Computed values

Calculations on the (010) surface of CaNbBi2O8 in Cmmm (3.6 Å film) with r2SCAN meta-GGA yield a density of states within about 0.2 eV of the Fermi energy of 0.527 states/eV per atom. With DFT (PBEsol), we obtain for a (100) slab of monoclinic Pt₃Ti₂Zn in C2/m (d_slab = 4.1 Å) an E_surf of 2.0 J m-2. Calculations on a Br-on-Cl substitution (BrCl) (site 2 of 2) in triclinic Cl₄HgTi₂ in P-1 (1 of 16 replaced) with SevenNet-0 (machine-learned potential) (remark: doubtful: it includes the strain energy of another functional's geometry) yield a substitution energy of 0.5 eV. With HSE06 hybrid DFT, we obtain for YSc2Hf3Ir6 in Immm a calculated Eg of 0.0 eV. Calculations on a (100) slab of orthorhombic BPtV in Cmcm (d_slab = 9.3 Å) with SOGGA yield a density of states within about 0.2 eV of the Fermi energy of 0.704 states/eV per atom. Calculations on a N-on-O substitution (NO) in orthorhombic FHHgO in P2₁2₁2₁ (1 of 8 replaced) with HSE06+D3(BJ) (remark: doubtful) yield a calculated largest energy gap near the Fermi level of 1.445 eV. Calculations on a neutral Cr vacancy in YCr4Cu3O12 in Im-3 (40-atom cell) with HSE06 hybrid DFT (remark: doubtful) yield a M_tot per cell of 6 μB and a highest spin magnetic moment among all atomic sites of 2.722 μB. With DFT (PBEsol), we obtain for Sc6Ru5Ge in Immm a frequency of the lowest Γ-point optical mode (negative values denote imaginary frequencies) of 88.35 1/cm.